- ordered Sn0.5Ge0.5Se2 (I-4, #82): PBE minimum optical phonon frequency ω_min at the Γ point (imaginary modes negative) 40.67 1/cm, ε∞ (isotropic average) 6.988, polarization-averaged long-wavelength refractive index 2.643
- ordered W0.5Mo0.5 (Cmme, #67), at a pressure of 12 GPa: vdW-DF-cx minimum optical phonon frequency ω_min at the Γ point (imaginary modes negative) 108.1 1/cm
- B2 RuAl (Pm-3m), -1% uniaxial strain along [111]: PET-OMAD-S (machine-learned potential) minimum optical phonon frequency ω_min at the Γ point (imaginary modes negative) 313.9 1/cm
- Sb2Te3, ultrathin sheet: PBE+D3(BJ) minimum optical phonon frequency ω_min at the Γ point (imaginary modes negative) 47.59 1/cm
- FeCoPt (I4mm): MACE-MPA-0 (machine-learned potential) minimum optical phonon frequency ω_min at the Γ point (imaginary modes negative) 114.8 1/cm
- wurtzite AsIn, ε_biax = +1% in the (0001) plane: GFN1-xTB (tight binding) minimum optical phonon frequency ω_min at the Γ point (imaginary modes negative) 17.39 1/cm
- Sb2AlP3 (P-3m1): PET-OMat-S (machine-learned potential) minimum optical phonon frequency ω_min at the Γ point (imaginary modes negative) -114.9 1/cm
- HfO8Sn3 (Cmmm, #65): r2SCAN minimum optical phonon frequency ω_min at the Γ point (imaginary modes negative) 106.1 1/cm
- AlHfNbY (Pmm2, #25): PET-OMat-S (machine-learned potential) minimum optical phonon frequency ω_min at the Γ point (imaginary modes negative) 69.38 1/cm
- ordered Sc0.5In0.5N (P4/mmm, #123), +3.6% strain applied along the [110] axis: LDA minimum optical phonon frequency ω_min at the Γ point (imaginary modes negative) -83.04 1/cm
- Ga3O6Sc (P-3m1, #164): MACE-MPA-0 (machine-learned potential) minimum optical phonon frequency ω_min at the Γ point (imaginary modes negative) 93.70 1/cm
- ordered Zn0.25Cd0.75Se (I-42m, #121): PBE+D3(BJ) minimum optical phonon frequency ω_min at the Γ point (imaginary modes negative) 30.40 1/cm
- wurtzite GaN (P63mc), +1.5% biaxial strain in the (0001) plane, other dimensions held: Tersoff (force field) minimum optical phonon frequency ω_min at the Γ point (imaginary modes negative) 153.2 1/cm
- NbRu (P4/mmm, #123), ε = +1% along [110], all other strain components zero: SevenNet-0 (machine-learned potential) minimum optical phonon frequency ω_min at the Γ point (imaginary modes negative) -58.12 1/cm
- CoMoRu2 (P4/mmm, #123): MACE-MPA-0 (machine-learned potential) minimum optical phonon frequency ω_min at the Γ point (imaginary modes negative) 113.7 1/cm
- PbCdSeTe (R3m), at 2 GPa: PET-OMat-S (machine-learned potential) minimum optical phonon frequency ω_min at the Γ point (imaginary modes negative) 60.03 1/cm
- C11b NbSi2 (I4/mmm, #139): PET-OMat-S (machine-learned potential) minimum optical phonon frequency ω_min at the Γ point (imaginary modes negative) 240.1 1/cm
- Nb3O8Zr (C222, #21): MACE-MPA-0 (machine-learned potential) minimum optical phonon frequency ω_min at the Γ point (imaginary modes negative) -73.76 1/cm
- L10 NiFe (P4/mmm): LDA minimum optical phonon frequency ω_min at the Γ point (imaginary modes negative) 214.8 1/cm
- AlN4Sc2Y (Cm, #8): PET-MAD-S 1.6 (machine-learned potential) minimum optical phonon frequency ω_min at the Γ point (imaginary modes negative) 129.9 1/cm
- zinc-blende InP (F-43m, #216), ε_biax = -1% in the (001) plane: PBEsol+D3(BJ) minimum optical phonon frequency ω_min at the Γ point (imaginary modes negative) 313.3 1/cm
- GeO4Ti (Cmmm, #65), in the unit cell of GeSiO4: PBEsol minimum optical phonon frequency ω_min at the Γ point (imaginary modes negative) -127.0 1/cm, ε∞ (isotropic average) 5.583, polarization-averaged long-wavelength refractive index 2.363
- BaCuSnTe4 (I-4, #82): PET-OMat-S (machine-learned potential) minimum optical phonon frequency ω_min at the Γ point (imaginary modes negative) -42.08 1/cm
- tetragonal F2Mg, ε_biax = -1.2% in the (001) plane: PBE+D3 minimum optical phonon frequency ω_min at the Γ point (imaginary modes negative) 32.13 1/cm